Computed values

| Crystal | Space group | System | Method | Surface formation energy [J/m²] |
|---|---|---|---|---|
| Nb<sub>8</sub>Mn<sub>12</sub>Be<sub>3</sub>Al(011) surface | No. 10 | - | r2SCAN | 2.26 |
| Ti<sub>3</sub>Mn<sub>3</sub>Sn<sub>2</sub>(110) surface | No. 224 | - | r2SCAN | 1.37 |
| CsK<sub>3</sub>CdAsP(11-20) surface | No. 160 | - | r2SCAN | 0.26 |
| MgSiF<sub>6</sub>(01-12) surface | No. 148 | - | r2SCAN+rVV10 | 0.63 |
| Pt<sub>2</sub>MoO<sub>7</sub>(001) surface | No. 2 | - | r2SCAN | 0.86 |
| CoNiB | P4/mbm | (110) surface | r2SCAN | 2.78 |
| zircon-type ScVO<sub>4</sub>(310) surface | No. 141 | - | r2SCAN | 0.77 |
| HfNbMn<sub>3</sub>Zn(10-12) surface | No. 186 | - | r2SCAN | 2.25 |